Zn$_{8}$Au$_{3}$ in C2/m / r2SCAN / G 39.8 GPa / Young's modulus E 107 GPa / Poisson ratio 0.35 / ρ$_{calc}$ 11.3 g/cc / bulk modulus of elasticity 119 GPa / universal anisotropy factor A$_{U}$ 0.70
Mg$_{5}$La$_{3}$ in Im$\bar{3}$m / r2SCAN / formation energy -0.05 eV atom⁻¹
Zn$_{2}$HgAuMg$_{2}$Sc$_{2}$ in P$\bar{4}$m2 / r2SCAN / Sc 3d orbital occupancy per atom 2.4 / occupied Sc 3d band centre relative to E$_{F}$ -1.82 eV / Au 5d orbital occupancy per atom 9.7 / occupied Au 5d band centre relative to E$_{F}$ -5.17 eV / Hg 5d orbital occupancy per atom 9.9 / occupied Hg 5d band centre relative to E$_{F}$ -8.09 eV
GaZn$_{2}$AuSr in Imm2 / r2SCAN / worst-axis resistivity scaling figure of merit ρ$_{0}$ × λ 15.5 ×10⁻¹⁶ Ω m²
Zn$_{2}$Au$_{8}$Cu in C2/m / r2SCAN / average interband contribution to Im(ε) in the 800–2500 nm range 30
Ta$_{2}$CoS$_{6}$ in C2/m / r2SCAN+rVV10 / NN Co–S separation 2.20 Å / NN Ta–S separation 2.48 Å
Ir$_{6}$ZrSc in P4/mmm / r2SCAN / interband contribution to ε$_{2}$ at 0.5 eV 46 / interband contribution to ε$_{2}$ at 0.75 eV 53 / interband contribution to ε$_{2}$ at 1 eV 52 / interband contribution to ε$_{2}$ at 1.25 eV 48 / interband contribution to ε$_{2}$ at 1.5 eV 27 / interband contribution to ε$_{2}$ at 2 eV 26
Np$_{3}$CeCa$_{4}$N$_{8}$ in R$\bar{3}$m / r2SCAN / density of states at the Fermi level with spin-orbit coupling 0.04 per eV per atom